Calculated properties

UBaO2Br6 in P1 was studied in DFT-r2SCAN, where its frequency ω of the phonon with the highest Raman intensity equals 226 cm-1, its absolute Raman efficiency of the dominant line at wavenumbers greater than 50 cm⁻¹ equals 3379.6 10⁻⁹ per cm and steradian, its total Raman dS/dΩ (non-LO modes with ω > 50 cm⁻¹) equals 7893.3 10⁻⁹ per cm and steradian, its integrated intensity of the strongest Raman peak relative to the total above 50 cm⁻¹ (LO modes excluded) equals 43 % and its maximum phonon frequency ω_max at the Gamma point (no NAC) equals 859 cm-1.

cesium tin antimonide (CsSnSb) in Pnma was studied in r²SCAN+rVV10, where its frequency ω of the phonon with the highest Raman intensity equals 208 cm-1, its absolute Raman efficiency of the dominant line at wavenumbers greater than 50 cm⁻¹ equals 11366.5 10⁻⁹ per cm and steradian, its total Raman dS/dΩ (non-LO modes with ω > 50 cm⁻¹) equals 25946.4 10⁻⁹ per cm and steradian, its integrated intensity of the strongest Raman mode normalized to the total spectral area equals 44 % and its maximum phonon frequency ω_max at the Gamma point (no NAC) equals 211 cm-1.

SnICl in Pnma was studied in r²SCAN+rVV10, where its frequency ω of the phonon with the highest Raman intensity equals 90 cm-1, its absolute Raman efficiency of the dominant line at wavenumbers greater than 50 cm⁻¹ equals 2279.1 10⁻⁹ per cm and steradian, its total Raman dS/dΩ (non-LO modes with ω > 50 cm⁻¹) equals 7835.4 10⁻⁹ per cm and steradian, its integrated intensity of the strongest Raman peak relative to the total above 50 cm⁻¹ (LO modes excluded) equals 29 % and its maximum phonon frequency ω_max at the Gamma point (no NAC) equals 223 cm-1.

cadmium tin sulfide (CdSnS3) in R-3 was studied in r²SCAN+rVV10, where its frequency ω of the phonon with the highest Raman intensity equals 336 cm-1, its absolute Raman efficiency of the dominant line at wavenumbers greater than 50 cm⁻¹ equals 3829.0 10⁻⁹ per cm and steradian, its total Raman dS/dΩ (non-LO modes with ω > 50 cm⁻¹) equals 6506.5 10⁻⁹ per cm and steradian, its integrated intensity of the strongest Raman peak relative to the total above 50 cm⁻¹ (LO modes excluded) equals 59 % and its maximum phonon frequency ω_max at the Gamma point (no NAC) equals 347 cm-1.